When La on Si's site in 4H-SiC (P63mc) (on the 2a site with 4 C neighbours at a mean 1.88 Å) is calculated with r2SCAN (remark: this charge state isn't settled), the distance between La and its nearest neighbor C in the +1 charge state is 2.27 Å and the distance of the La atom from the lattice site, charge +1 is 0.19 Å.

We ran transition-state theory on HSE06-D3(BJ)//r²SCAN+rVV10 on the reaction O-H* + MoO2Br2 → O-MoO2Br* + HBr on amorphous TiO2 surface bearing 4.1 OH groups per nm² (1.46 nm² cell, gas at 10 Pa) (remark: r2SCAN+rVV10 missed its lab check on sticking probabilities; a higher saddle may lie on the way; a lower path may exist; one patch of a glass that a learned potential made) and found that its activation energy of the reaction from the adsorbed state, from the local Arrhenius slope at 250 °C is 0.13 eV, its log10 of the rate constant from the adsorbed state in s⁻¹ at 250 °C is 12.1, its common logarithm of the rate coefficient for the reverse process (per second) at 250 °C is 10.8 and its log10 of the reactive sticking coefficient at 250 °C is 0.0.

When Ge on Al's site next to interstitial H in α-Al2O3 (R-3c) (charge -2, C3 symmetry, local vibrational mode: the 2nd highest of 2, a bend or wag of H across its bonds to Ge and Al, 2-fold degenerate) is calculated with r2SCAN, the H→D isotope shift of the defect's harmonic vibrational frequency is -321.0 cm⁻¹ and the harmonic isotopic frequency ratio ω_H/ωD (D substituted for the H atom of the defect) is 1.357.

We ran r²SCAN with half a core hole on an O atom (neighbours Ga at 1.86 Å (which has 4 O), Zn at 2.02 Å (4 O), Zn at 2.08 Å (4 O), Zn at 2.17 Å (4 O); 2.56 Å from the defect) at an O vacancy (charge +2; the missing O was bonded to 1 In and 2 Ga; nearest metals Ga at 2.4 Å, Zn at 2.7 Å, Ga at 2.7 Å, In at 2.8 Å and Zn at 2.8 Å) in amorphous InGaZnO4 cooled from the melt at 3 K/ps (1 eV broadening, energy scale calibrated to ZnO's measured peak) (remark: such values missed their lab check; a learned potential made the glass) and found that its O K-edge XANES onset energy at σ = 0.25 Mb is 532.12 eV, its E_centroid (O K-edge XAS, 528–548 eV) is 538.72 eV, its O K-edge XAS peak position (1st of 5 peaks) is 534.4 eV, its O K-edge photoabsorption peak location (no. 2 of 5) is 535.9 eV, its energy of the 3rd of 5 peaks in the O K-edge XAS spectrum is 539.7 eV and its O K-edge XAS peak position (4th of 5 peaks) is 543.1 eV.

We ran optB88-vdW//r²SCAN+rVV10 on the reaction Hf(NMe2)4 → C8H23HfN4* + H* (by C-H scission; Hf(NMe2)4 = tetrakis(dimethylamido)hafnium) at a full inhibitor layer of 1-hexyne (bound by BuCCH → C6H9* + ½ H2; 6.3 per nm²) on bare Ru(0001) (1.57 nm² cell) (remark: not checked against measurements; a surface atom is drawn up, over an unknown barrier; from a constrained structure, not a true saddle) and found that its transition-state level, with the zero of energy at the separated reactants is 5.53 eV, its activation barrier relative to the adsorbed state is 6.34 eV and its ΔETS = ETS(with inhibitor) − ETS(without inhibitor), best site on each surface is 8.26 eV.

When dissociative ionization of gas-phase SnHBr3 by electron impact to give SnBr3⁺ + H + 2e⁻ is calculated with CCSD(T)//ωB97X-D3(BJ) (remark: not checked against measurements), the 0 K thermochemical threshold energy is 11.08 eV.

When a Mo atom (bonded to 9 Mo at 2.57 to 3.19 Å and 1 Hf at 3.32 Å; in the electrode's outer plane) in a stack of monoclinic HfO2(010) between Mo(110) electrodes is calculated with r2SCAN (remark: one small model of the interface), the topological (Bader) charge of Mo in the ground state is 0.02 e.

We ran RPBE at r²SCAN's lattice on boron at a substitutional site next to the nickel interstitial (B_Si–Ni_i) in diamond cubic Si (charge -1, C3v symmetry) (remark: further local modes may be missing) and found that its d(B–Ni) at the defect (64-atom host supercell, 1 k-point) is 2.046 Å.

We ran r²SCAN+rVV10 on Gd,Ta-codoped polar orthorhombic ZrO2 (Pca2₁) with 6.25% Gd and 6.25% Ta on the cation sites (stress-free, one quasi-random Zr28Gd2Ta2O64 cell, uniform polarization reversal with oxygen crossing the cation planes, through Pbcm) (remark: not checked against measurements) and found that its switching barrier Eb is 123.7 meV per formula unit, its ΔE(reversed − initial), same dopant site occupancy is 0.0 meV per formula unit and its Ps along c (ΔP/2) is 66.5 μC cm⁻².

We ran transition-state theory on r²SCAN+rVV10 (no better than guessing on published processes) on the initial uptake of (2,4-dimethylpentadienyl)(ethylcyclopentadienyl)ruthenium after the inhibitor acetylacetone (enol) (100 Pa; a full layer wherever it stays) on bare Ru(0001) versus amorphous SiO2 with 4.1 OH per nm² (precursor at 10 Pa) (remark: this method missed its lab check on sticking probabilities; first steps on ideal surfaces, not a film's selectivity; one patch of a glass that a learned potential made; the slab has a lower form; this approach missed its lab check on selectivity; uptake on Ru(0001) may be too high; uptake on SiO2 is rough) and found that its log10 uptake rate on Ru(0001) minus log10 uptake rate on SiO2 at 250 °C is -3.7 and its log10 uptake rate on Ru(0001) minus log10 uptake rate on SiO2 at 350 °C is -4.0.

When an In atom (bonded to 6 O; 3.81 Å from the defect) at an O vacancy holding one H (charge -1; as H on metal; the missing O was bonded to 2 In and 2 Zn; nearest metals Ga at 1.6 Å, In at 1.6 Å, Zn at 2.1 Å, Ga at 3.2 Å and Zn at 3.4 Å) in amorphous oxide with a metal composition of In:Ga:Zn = 3:1:1 is calculated with r2SCAN (remark: such values missed their lab check, which had only other elements; a learned potential made the glass; it may ionize in a larger cell; metals trap two of the electrons, and in HSE06 such forms are almost never as stable as charge +1), the indium-115 quadrupolar coupling C_Q is 163 MHz and the asymmetry parameter of the nuclear quadrupole interaction is 0.77.

When an N atom (in C10H24MoN3; bonded to 2 C and Mo) of the adsorbed product of the step N-H* + Mo(NtBu)2(NMe2)2 → N-Mo(NtBu)2(NMe2)* + HNMe2 on β-Si3N4(0001) surface with 6.0 NH2 and 6.0 NH groups per nm² (coverage 0.67 per nm²) is calculated with r²SCAN ΔSCF on r²SCAN+rVV10 geometries (remark: its lab check passed, but had no case like this; the product may have lower forms), the N 1s core ionization energy (relative to the vacuum level of the surface with no adsorbate, calibrated using one experimental peak) is 402.31 eV, the N 1s CLS relative to the substrate component is 1.89 eV, the initial-state N 1s chemical shift referenced to the substrate signal is 1.94 eV and the final-state component of the N 1s CLS (referenced to the substrate line) is -0.05 eV.

We ran HSE06 (relaxed in HSE06) on the Cl_O defect in a-Ga-Zn-O (Ga/Zn = 1/2) (at an O site originally bonded to Zn at 1.90 Å, Zn at 1.92 Å, Zn at 1.95 Å, Zn at 2.04 Å, Fermi level at the conduction band minimum, against ½Cl2 and ½O2) (remark: a learned potential made the glass; not checked against measurements; one site in one model) and found that its formation energy at charge -1 is 2.61 eV.

When manganese impurity atoms dissolved in NiAl (Pm-3m, cubic) (rich limits set by the pure elements or spontaneous vacancies, ignoring other compounds) is calculated with RPBE on r²SCAN geometries (remark: the same calculation in r2SCAN missed its lab check; this route is in doubt), the Q (V_Ni mechanism, equilibrium, Ni-rich, from the most stable site) is 4.90 eV and the activation energy for Ni-vacancy-mediated diffusion at equilibrium under Al-rich conditions, referenced to the most stable site is 2.39 eV.

We ran PBEsol + Landauer transport on Co_Si substitution at the Σ11 (113)[1-10] STGB in CaF2-type CoSi2 (1.07 solute atoms per nm²) (remark: the same calculation in r2SCAN missed its lab check on pure metals' clean boundaries; what a magnetic solute adds depends strongly on the functional; the functionals differ on the solute's moment; may not be converged; its magnetic state is unsure) and found that its specific resistance of the spin-up channel is 3.26 fΩ m² and its specific resistance, ↓ spin channel only is 3.26 fΩ m².

We ran PBEsol on Zn on Cu's site in Cu (Fm-3m) (remark: this method missed its lab check) and found that its hydrostatic strain-induced shift in formation energy at ΔV/V = -1.5% is 29 meV, its hydrostatic strain-induced shift in formation energy at ΔV/V = +1.5% is -28 meV, its ΔEf at -2% biaxial strain in the (111) plane is 44 meV, its ΔEf at +2% biaxial strain in the (111) plane is -55 meV, its ΔEf at -1% strain under uniaxial stress along [100] is 2 meV and its ΔEf at +1% strain under uniaxial stress along [100] is -5 meV.

We ran HSE06 on an O vacancy holding one H in amorphous In-Ga oxide (In:Ga = 3:1) (mean over 3 sites with 4 In around the site) (remark: a learned potential made the glass; not checked against measurements; the RPA puts such levels lower in energy; leaves out sites that trap nothing; some of its traps are shallow in r2SCAN, and may ionise in a larger cell) and found that its charge-state transition level (1+/1-) under the CBM is -1.12 eV and its (+1/-1) charge transition level below the conduction band minimum, after any downhill hop in each charge state is -1.36 eV.

When a palladium-for-zirconium substitution (Pd_Zr) in monoclinic ZrO2 (P2_1/c, monoclinic) (in its lowest form at each charge) is calculated with DD-r²SCAN (remark: the supercell may bias an open shell's anisotropy; not checked against measurements), the change in formation energy per unit tensile biaxial strain in the (001) plane for charge state -1 with the Fermi level at the valence band maximum is -36 meV/% and the dE_f/dε (uniaxial stress ∥ [100], tensile ε > 0, q = -1, EF = E_VBM) is -71 meV/%.

We ran r²SCAN+rVV10 on the tetragonal polymorph of Hf0.5Zr0.5O2 (P42/nmc) with tin replacing 18.8% of the host cations (stress-free, one quasi-random Hf13Zr13Sn6O64 cell) and found that its effective coordination number around O is 3.1 and its mean O bond length is 2.118 Å.

We ran r²SCAN+rVV10 on Zn-Si co-doped wurtzite AlN with 8.33% Zn and 8.33% Si on the cation sites ((0001) film at +1% biaxial strain, one quasi-random Al40Zn4Si4N48 cell) and found that its effective coordination number around N is 3.8 and its mean N bond length is 1.887 Å.

We ran CCSD(T)//PBE0-D3(BJ) on the gas-phase reaction Pd(allyl)2 → Pd(allyl) + allyl (remark: not checked against measurements; the program warned about an electronic state) and found that its bond dissociation enthalpy, ΔH_298 is 323.9 kJ mol⁻¹.

We ran ωB97M(2)//PBE0-D3(BJ) on the gas-phase reaction Zn(NEtMe)2 → Zn(NEtMe) + NEtMe (remark: not checked against measurements) and found that its bond dissociation enthalpy, ΔH_298 is 306.3 kJ mol⁻¹.

We ran HSE06 on r²SCAN geometries on an In atom (neighbours O at 2.11, 2.15, 2.16, 2.16 and 2.26 Å; nearest metal Zn at 3.06 Å; 4.22 Å from the defect) at interstitial H (charge 0; as H on metal; nearest metals Zn at 1.8 Å, Zn at 1.8 Å, Zn at 2.4 Å, Zn at 3.0 Å and Zn at 3.1 Å) in amorphous In-Zn oxide (In:Zn = 1:3) (remark: a learned potential made the glass; the structure isn't a minimum in HSE06; this form is never the stable one in HSE06) and found that its site-projected s spin magnetisation (PAW sphere) is -0.002 electrons, its spin-up minus spin-down p occupancy of the atom's PAW sphere is 0.000 electrons and its d contribution to the atomic spin moment inside the PAW sphere is 0.001 electrons.

We ran DD-r²SCAN + one-dimensional multiphonon theory with HSE06 coupling on a phosphorus-for-oxygen substitution (P_O) in c-In2O3 (net spin 1 μB at charge +2 and 0 μB at charge +1) (remark: it has rearranged away from the named sites; one charge is never the lowest (negative U); other routes probably dominate; such values missed their lab check badly, and real capture can be far faster) and found that its direct nonradiative multiphonon electron capture cross section at T = 300 K, initial charge state +2 is 9.9e-16 cm².

We ran r²SCAN+rVV10 on one CO2 molecule in densified non-crystalline SiO2 (at one cell's bottleneck, in a ring of 8 Si and 8 O atoms, centred 1.85 Å from the nearest atom of the undisturbed glass, closest contact C to O 2.39 Å, at the transition state) (remark: the glass is a bond-switching model) and found that its maximum guest harmonic frequency in the frozen-host approximation is 2440 cm⁻¹, its 2nd highest harmonic vibrational wavenumber of the guest in the rigid glass is 1370 cm⁻¹, its ω_harm of the guest (3rd highest mode, fixed host) is 620 cm⁻¹, its rigid-host harmonic frequency ω of guest mode 4 (in descending order of frequency) is 590 cm⁻¹, its rigid-host harmonic frequency ω of guest mode 5 (in descending order of frequency) is 360 cm⁻¹ and its rigid-host harmonic frequency ω of guest mode 6 (in descending order of frequency) is 230 cm⁻¹.

When AlN in the flat-layer P6_3/mmc-type hexagonal structure (planarity imposed), 8.33% of cation sites occupied by In (clamped to the wurtzite phase's (0001) plane at 0% biaxial strain, one quasi-random Al44In4N48 cell) is calculated with PBEsol (remark: not checked against measurements), the unit-cell edge length a is 3.146 Å and the c-axis lattice constant is 4.526 Å.

When the removal of one surface atom as CH(g) on initially bare diamond(100), with symmetric dimers (2×1), after adsorbing 4.0 H per nm² (1.01 nm² cell) is calculated with HSE06//r²SCAN+rVV10 (remark: not checked against measurements; an upper bound; r2SCAN+rVV10's magnetism here may be an artefact), the removal energy at the easiest site found, with any ligands taken from the surface is 10.65 eV.

We ran rev-vdW-DF2 on Cp adsorbed on Al/Ir-terminated IrAl(110) (remark: this method missed its lab check) and found that its ΔEf [CH4(g)/H2(g) reference] is 4.71 eV.

When Ta((CH3)3CN)(N(CH3)2)2N adsorbed on N-terminated ε-TaN(10-11) is calculated with r²SCAN+rVV10//rev-vdW-DF2 (remark: the same calculation in rev-vdW-DF2 missed its lab check), the ΔEf [Ta(s), CH4(g), NH3(g), H2(g) reference] is 1.70 eV.

When Mg substituting for W at the unstable stacking fault for 1/2[1-11] slip on (110) in W (Im-3m, cubic) is calculated with PBEsol on r²SCAN geometries (remark: not checked against measurements; the reference site may not be converged), the segregation energy at the site closest to the fault plane (negative = bound) is -0.429 eV.

We ran harmonic transition-state theory on rev-vdW-DF2 on Ti(CH3)Cl2* → TiCl2* + CH3* on TiSi2(021) (C49, Si-term., a < c < b) (remark: this method missed its lab check on barriers) and found that its log10 kb (s⁻¹ per site, unit coverages) at 300 °C is 4.3.

When a free-standing (10-10) film of 6 cation layers cut from wurtzite (P63mc) ZnO (2×1 cell, with 2 H2O taken up on each face per 34 Å² cell) is calculated with r²SCAN+rVV10 (remark: this method missed its lab check), the surface energy σ (mean of both faces, relative to the crystal and free H2O at 0 K) is -0.14 J m-2 and the average adsorption energy E_ads per H2O molecule, referenced to the clean slab (negative if favourable) is -1.505 eV.